First-principles data

compound & symmetry & system & theory & remark & result \\
\hline
Ca$_{3}$GeO$_{5}$ & P$\bar{4}$3m, no. 215 & - & GGA-PBEsol & - & hole effective mass (harmonic mean over directions) 2.021 m₀; G$_{VRH}$ 31.59 GPa; aggregate Young's modulus Y (VRH) 85.98 GPa; elastic modulus C$_{11}$ 126.7 GPa; elastic modulus C$_{12}$ 91.13 GPa \\
SnNi$_{2}$O$_{4}$ & Fd$\bar{3}$m, no. 227 & - & HSE06 hybrid DFT & not the ground state & volumetric mass density 6.410 g/cc; avg. NN distance r$_{NN}$ 1.994 Å; unit-cell parameter a 8.536 Å; avg. distance from Sn to its 4 NNs 1.964 Å \\
CuSr$_{6}$N & C2/m, no. 12 & - & PET-MAD-S 1.6 (machine-learned potential) & without LO-TO splitting & ω$_{max}$(Γ) 267 1/cm \\
wurtzite InAs & - & +0.8% uniaxial strain along [0001] & LAK & - & E(ε) − E(0) 0.600 meV/atom; uniaxial stress (tension positive) 0.873 GPa \\
ordered Mg$_{0.5}$Zn$_{0.5}$Pt & P4/mmm, no. 123 & - & GGA-PBEsol & - & atomic volume 14.5 Å³/atom \\
SrCu3Ag2 & Imm2 & - & r2SCAN+SOC & - & density of states N(E) averaged over approximately E$_{F}$ ± 0.4 eV 0.384 states/eV per atom; enthalpy of mixing ΔH$_{mix}$ from the F$\bar{4}$3m end members SrAg$_{5}$ and SrCu$_{5}$ 60.66 meV/atom \\
Zn$_{2}$As$_{2}$O$_{7}$ & C2/c, no. 15 & - & GGA-PBEsol & - & lowest zone-centre optic mode frequency (negative when imaginary) 73.76 1/cm; ⟨ε$_{∞}$⟩ 3.731; static refractive index n(0) averaged over directions 1.931 \\
ordered Ba$_{0.5}$Ca$_{0.5}$AgAs & P$\bar{3}$m1, no. 164 & +2% biaxial strain in the (11-20) plane & optB88-vdW & - & E(ε) − E(0) 5.467 meV/atom; average of the two in-plane principal stresses (tension taken as positive) 1.669 GPa \\